formation of PtH(CH3)2Br from Pt(CH3)2 and HBr by gas-phase oxidative addition by ωB97X-D3(BJ) (remark: the path may end in a higher isomer of the product) => Hirshfeld charge on the Pt in the product 0.40 e
formation of RhH2(SiH3)(PF3)3 from RhH(PF3)3 and SiH4 by gas-phase oxidative addition by ωB97X-D3(BJ) => transition-state entropy at 298 K and 1 bar (relative to the separated reactants, singlet path, step 2 of 2) -157.3 J/(mol K), zero-point contribution to the transition-state enthalpy (relative to the separated reactants, singlet path, step 2 of 2) 7.3 kJ/mol
Ti2AlN (P63/mmc), interstitial O, most stable site, O next to 3 Al and 2 Ti, O taken from H2O with release of H2 by r²SCAN+rVV10 on rescaled r²SCAN geometries (remark: not checked against measurements) => solution energy (without zero-point energy) -1.41 eV, solution energy (with zero-point energy from r2SCAN) -1.63 eV
gas-phase dissociative ionization e⁻ + NbF4(OiPr) → NbF4 + OiPr⁺ (rearranged) + 2 e⁻ by r²SCAN-D4//ωB97X-D3(BJ) (remark: not checked against measurements) => thermochemical threshold energy at 0 K 9.75 eV
diffusion of the interstitial H along the (211) twin boundary in C11b MoSi2 by RPBE (remark: not checked against measurements) => segregation energy from the same defect in bulk MoSi2 (negative if bound) -0.68 eV
amorphous Ga-Zn oxide (Ga:Zn = 1:5), O atom (of a hydroxyl; neighbours Zn at 2.00 Å (which has 3 O), Zn at 2.10 Å (4 O), Zn at 2.20 Å (5 O); H at 0.990 Å; 0.99 Å from the defect) at interstitial H (charge -1; as a hydroxyl; nearest metals Zn at 2.3 Å, Zn at 2.4 Å, Zn at 2.6 Å, Ga at 2.6 Å and Zn at 2.6 Å) by r²SCAN ΔSCF (remark: a learned potential made the glass; metals trap two of the electrons, and in HSE06 such forms are almost never as stable as charge +1; includes a lasting rearrangement of the glass; without the cell's charged background, about 0.2 eV higher per unit of positive charge) => core-level O 1s binding-energy shift (relative to its element's mean in the defect-free film) 0.75 eV
one Mg atom on a free-standing 1H-MoSe2 sheet with an O impurity on one Se site of the upper surface by HSE06+rVV10 on r²SCAN+rVV10 geometries (remark: the same calculation in r2SCAN+rVV10 missed its lab check) => binding energy (at its deepest site, against the free atom, positive if bound) 1.11 eV, energy relative to the free atom (at the transition state for passing through) 2.54 eV, energy relative to an adatom on the pristine sheet (at its deepest site) -0.72 eV, energy relative to an adatom on the pristine sheet (at the transition state for passing through) 2.93 eV
reaction SiH3Cl* → SiH3* + Cl* on Si-terminated CoSi2(111) precovered with 2.7 Me-amd per nm², 1.49 nm² cell, Me-amd: N,N'-dimethylacetamidinate by r²SCAN+rVV10//rev-vdW-DF2 (remark: the same calculation in rev-vdW-DF2 missed its lab check on clean surfaces' barriers; the layer has a lower arrangement that the search missed; the saddle is mainly another motion than the bond's breaking; the clean surface's cell may differ in width; it binds differently on the clean surface) => energy of the transition state less that on the clean surface, both relative to the gas -0.29 eV